Os3 Re9 Ru2 W1 (space group P6̄2m) was studied in r2SCAN meta-GGA, where its ρ_calc equals 20.13 g cm⁻³, its energy above the lowest-energy combination of other phases equals 43 meV atom⁻¹, its cohesive energy E_c equals 7.55 eV/atom and its density of states at the Fermi energy equals 0.73 per eV per atom.
Within r2SCAN meta-GGA, rutile VO₂ is found to have a ρ_calc of 4.72 g cm⁻³, an energy above the lowest-energy combination of other phases of 14 meV atom⁻¹, a cohesive energy E_c of 6.08 eV/atom and a density of states at the Fermi energy of 0.43 per eV per atom. In experiments on it, the density is 4.65 g/cm³ (C4 (rutile type)). In experiments on VO2 (monoclinic, P21/c), the cohesive energy is 5.9241 eV per atom (0 K).
Within r2SCAN+U, Al1 O4 V1 (space group Cmcm) is found to have a ρ_calc of 3.65 g cm⁻³ and an energy above the lowest-energy combination of other phases of 21 meV atom⁻¹.
N3 Th2 Y2 (space group R3̄m) was studied in r2SCAN meta-GGA, where its ρ_calc equals 8.53 g cm⁻³, its energy above the lowest-energy combination of other phases equals 110 meV atom⁻¹, its cohesive energy E_c equals 6.44 eV/atom and its density of states at the Fermi energy equals 0.51 per eV per atom.
Within r2SCAN meta-GGA, Ge3 Si4 Sr1 (space group P3̄m1) is found to have a ρ_calc of 3.85 g cm⁻³, a cohesive energy E_c of 4.17 eV/atom and a density of states at the Fermi energy of 0.016 per eV per atom.
Within r2SCAN+U, Fe1 O3 Tb1 (space group R3c) is found to have a ρ_calc of 7.49 g cm⁻³ and an energy above the lowest-energy combination of other phases of 53 meV atom⁻¹. Experiment gives Fe1 O3 Tb1 (orthorhombic perovskite, Pnma) a density of 7.66 g/cm³.
Within r2SCAN+rVV10, CdTe3 (space group C2/c) is found to have a ρ_calc of 5.99 g cm⁻³ and a cohesive energy E_c of 2.36 eV/atom.
Al1 Cr2 O12 V3 (space group C2/m) was studied in r2SCAN+U, where its ρ_calc equals 3.96 g cm⁻³ and its energy above the lowest-energy combination of other phases equals 26 meV atom⁻¹.
Mg2 N5 Ti3 (space group R3̄m) was studied in r2SCAN meta-GGA, where its ρ_calc equals 4.49 g cm⁻³, its energy above the lowest-energy combination of other phases equals -2 meV atom⁻¹, its cohesive energy E_c equals 5.79 eV/atom and its density of states at the Fermi energy equals 0.15 per eV per atom.
Hf1 N4 Sr4 (space group P1̄) was studied in r2SCAN meta-GGA, where its ρ_calc equals 5.53 g cm⁻³, its energy above the lowest-energy combination of other phases equals -49 meV atom⁻¹ and its cohesive energy E_c equals 4.79 eV/atom.
Within DFT (PBEsol), Ac2 O3 (space group C2/m) is found to have a ρ_calc of 9.29 g cm⁻³ and an energy above the lowest-energy combination of other phases of 24 meV atom⁻¹. In experiments on Ac2 O3 (P-3m1), the density is 9.19 g/cm³ (printed as specific gravity).
Sc2Pt3Si2 (space group Pbam) was studied in r2SCAN meta-GGA, where its ρ_calc equals 10.82 g cm⁻³, its energy above the lowest-energy combination of other phases equals -35 meV atom⁻¹, its cohesive energy E_c equals 6.19 eV/atom and its density of states at the Fermi energy equals 0.17 per eV per atom.
Co1 N3 Ti4 (space group P6₃/mmc) was studied in r2SCAN meta-GGA, where its ρ_calc equals 5.69 g cm⁻³, its energy above the lowest-energy combination of other phases equals 100 meV atom⁻¹, its cohesive energy E_c equals 6.20 eV/atom and its density of states at the Fermi energy equals 0.61 per eV per atom.
FeAu2RhO4 (space group R-3m) was studied in r2SCAN+U, where its ρ_calc equals 10.15 g cm⁻³.
Within r2SCAN+rVV10, Ni1 P1 S3 (space group C2/m) is found to have a ρ_calc of 3.34 g cm⁻³, an energy above the lowest-energy combination of other phases of -63 meV atom⁻¹ and a cohesive energy E_c of 3.95 eV/atom.
La1 N2 Zr1 (space group R3̄m) was studied in r2SCAN meta-GGA, where its ρ_calc equals 7.33 g cm⁻³, its energy above the lowest-energy combination of other phases equals -17 meV atom⁻¹, its cohesive energy E_c equals 6.56 eV/atom and its density of states at the Fermi energy equals 0.27 per eV per atom.
Within r2SCAN meta-GGA, B1 Dy2 Pb1 Y1 (space group P4/mmm) is found to have a ρ_calc of 8.27 g cm⁻³, an energy above the lowest-energy combination of other phases of 39 meV atom⁻¹ and a density of states at the Fermi energy of 0.25 per eV per atom.
Within r2SCAN meta-GGA, Ge1 Mn1 Te2 (space group R3̄m) is found to have a ρ_calc of 6.16 g cm⁻³ and a cohesive energy E_c of 3.15 eV/atom.
Within r2SCAN meta-GGA, Co1 Ni1 Pt1 (space group Cmcm) is found to have a ρ_calc of 13.87 g cm⁻³, an energy above the lowest-energy combination of other phases of 38 meV atom⁻¹, a cohesive energy E_c of 5.10 eV/atom and a density of states at the Fermi energy of 0.92 per eV per atom.
Within r2SCAN+rVV10, In1 K3 Sn1 (space group Cmc2₁) is found to have a ρ_calc of 2.79 g cm⁻³, an energy above the lowest-energy combination of other phases of -6 meV atom⁻¹, a cohesive energy E_c of 2.02 eV/atom and a density of states at the Fermi energy of 0.11 per eV per atom.
N32 Sc31 (space group Pm3̄m) was studied in r2SCAN meta-GGA, where its ρ_calc equals 4.21 g cm⁻³, its energy above the lowest-energy combination of other phases equals 89 meV atom⁻¹, its cohesive energy E_c equals 6.47 eV/atom and its density of states at the Fermi energy equals 0.11 per eV per atom.
Within r2SCAN+D4, Nb1 Te4 Ti1 (space group P2/m) is found to have a ρ_calc of 6.52 g cm⁻³, an energy above the lowest-energy combination of other phases of 25 meV atom⁻¹ and a density of states at the Fermi energy of 0.59 per eV per atom.
B17 Mg3 N14 (space group P6̄m2) was studied in r2SCAN meta-GGA, where its ρ_calc equals 2.11 g cm⁻³, its energy above the lowest-energy combination of other phases equals 66 meV atom⁻¹, its cohesive energy E_c equals 6.31 eV/atom and its density of states at the Fermi energy equals 0.05 per eV per atom.
Within r2SCAN+U, Cr1 La1 O6 Te1 (space group P3̄1c) is found to have a ρ_calc of 5.70 g cm⁻³ and an energy above the lowest-energy combination of other phases of -32 meV atom⁻¹.
Within r2SCAN meta-GGA, InAlO2 (space group Pna21) is found to have a ρ_calc of 4.99 g cm⁻³ and a cohesive energy E_c of 5.17 eV/atom.
Within r2SCAN meta-GGA, Nb2 O6 Pb1 (space group C2/c) is found to have a ρ_calc of 6.83 g cm⁻³, an energy above the lowest-energy combination of other phases of -16 meV atom⁻¹ and a cohesive energy E_c of 6.24 eV/atom. In the lab, Nb2 O6 Pb1 (changbaiite, R3m) shows a density of 6.48 g/cm³.
O3 Ta1 Tl1 (space group Pm3̄m) was studied in DFT (PBEsol), where its ρ_calc equals 10.97 g cm⁻³ and its energy above the lowest-energy combination of other phases equals 77 meV atom⁻¹.
Be2 O3 Zn1 (space group Cmc2₁) was studied in r2SCAN meta-GGA, where its ρ_calc equals 4.44 g cm⁻³ and its cohesive energy E_c equals 5.44 eV/atom.
Ba1 Er2 Nb2 O12 Sr3 (space group Cm) was studied in r2SCAN+rVV10, where its ρ_calc equals 6.56 g cm⁻³ and its energy above the lowest-energy combination of other phases equals 13 meV atom⁻¹.
Within r2SCAN meta-GGA, CuPt-type InGaP₂ is found to have a ρ_calc of 4.45 g cm⁻³, an energy above the lowest-energy combination of other phases of 42 meV atom⁻¹ and a cohesive energy E_c of 3.41 eV/atom.
Al2 As1 S4 (space group P4/nnc) was studied in r2SCAN meta-GGA, where its ρ_calc equals 2.72 g cm⁻³, its energy above the lowest-energy combination of other phases equals 61 meV atom⁻¹ and its cohesive energy E_c equals 4.00 eV/atom.
C10H8B2F2 (space group P-1) was studied in r2SCAN+D4, where its ρ_calc equals 1.42 g cm⁻³ and its energy above the lowest-energy combination of other phases equals 263 meV atom⁻¹.